Computed values

## diamond cubic Si, (Cᵢ + Nᵢ) complex, charge 0, spin 1/2, about Cs symmetry, nucleus: Si with 4 Si at 2.32 to 2.36 Å, 3.42 Å from the atom with the most spin, mean of 2 alike
DFT-HSE06 results
site spin magnetisation (Voronoi-cell integration): 0.036 electrons
local s-channel spin population (PAW-sphere projection): 0.004 electrons
N_p↑ − N_p↓ in the atom's PAW sphere: 0.014 electrons